Calculated properties

At the r2SCAN level, Ti2Mo3N6 (P6_3/mcm) (remark: the magnetic order is undecided) shows a net spin moment of 0.1 μB per atom.
According to r2SCAN, Zr5AgHg2 (P-4m2) has a net spin moment of 0.4 μB per atom.